Simulation summary

Cu₅Sn₂Te₇ in C2, (100) face, Te-terminated, with Te beneath by r2SCAN+rVV10 -> E_vac − EF 5.15 eV
monoclinic ZrO2 in P21/c, F on O's site next to Ti on Zr's site by r2SCAN -> minimum computed energy of the pair at 4.91 Å relative to the pair at its shortest separation (total charge +1) 0.06 eV, minimum computed energy of the pair at 5.02 Å relative to the pair at its shortest separation (total charge +1) 0.10 eV
SrMgAu₂Ga₂ in P3̄m1, (101̄1) face, Mg-terminated, with Au beneath and, on the other side, Au-terminated, with Ga beneath by r2SCAN -> surface energy averaged over both terminations 0.95 J m-2, average of the principal surface stresses (mean of both faces, tension positive) 0.5 N/m
SrCu4Sn2 in I4/mcm, (310) surface, ending in Cu over Sn by r2SCAN -> direction-averaged surface stress (tensile positive) 0.6 N/m